Calculated properties

Calculations on tungsten rhenium silicide (W5ReSi12) in P2/m, No. 10 with r2SCAN yield a G of 194 GPa and a Young's modulus of 457 GPa.